Calculated properties

With ωB97M-V//r2SCAN+rVV10, we obtain for the etch step PF3(g) → F (on 3 Sr and 1 Ti) + PF2 (on 1 O and 2 Sr) (PF3 breaking its P-F bond) on tetragonal SrTiO3(001) (clean, SrO-terminated) (surface unit cell of 1.21 nm²) (remark: not checked against measurements; the path starts from an adduct; the saddle covers only a later part of the step; the saddle covers only part of the step; the saddle may be that of another motion) a backward reaction barrier of 0.33 eV.
Calculations on CO on Si0.5Ge0.5(100)-(2×1):Cl, one Cl on every dimer atom (molecular adsorption, coverage 0.82 nm⁻²) with r2SCAN+rVV10 (remark: one random arrangement of the alloy) yield a distortion energy of the surface on adsorption of 0.00 eV, an E_def(adsorbate) of 0.00 eV, a ΔE_int of the deformed adsorbate and slab of -0.10 eV, a non-local van der Waals contribution to the adsorption energy of -0.07 eV, a change in vibrational zero-point energy (ZPE) due to adsorption of 0.01 eV and a highest harmonic wavenumber of the adsorbate of 2190 cm-1.
Calculations on the reaction [In(H2O)6]³⁺ + H3SiO4⁻ ⇌ [In(H3SiO4)(H2O)5]²⁺ + H2O in aqueous solution (ligand, in any protonation state: silicate) with PBE0-D3(BJ)/SMD//B3LYP-D4 with 12 explicit outer waters (remark: the same calculation in ωB97M-V/SMD missed its lab check; the method's mean absolute error on like measurements is 2.2 log units) yield a decadic logarithm of the complexation constant at 25 °C of 4.9.
With RPBE//rev-vdW-DF2, we obtain for SiHBr3_ads → SiHBr2_ads + Br_ads on silicon-terminated NbSi2(10-12) (remark: not checked against measurements) a ΔEr (each adsorbed species calculated separately) of -0.99 eV.